First-principles data

Q: What does r²SCAN-L give for Sc2TaC2 (C2/c) (-3% biaxial strain in the (001) plane, other dimensions held)?
A: The density of states within about 0.2 eV of the Fermi energy is 0.348 states/eV per atom.